DFT results

HSE06 predicts that C on N's site next to Si on N's site in β-Si3N4 (space group P63/m) (in its lowest form at each charge) (remark: the pair may not be bound; not checked against measurements) has a relaxation volume (charge state -2, electron reservoir at the VBM) of 15.7 Å3, a relaxation volume ΔV_rel of the -2 charge state, Fermi energy at the conduction band edge of 11.2 Å3, a sensitivity of the defect formation energy to biaxial tensile strain in the (001) plane, charge state -2, electron chemical potential at the VBM of -312 meV/%, a dE_f/dε for uniaxial stress ∥ [100] (ε > 0 in tension, q = -2, EF = E_VBM, min. over orientations) of -252 meV/% and a max. dE_f/dε over orientations (uniaxial stress ∥ [100], tensile ε > 0, q = -2, EF = E_VBM) of 138 meV/%.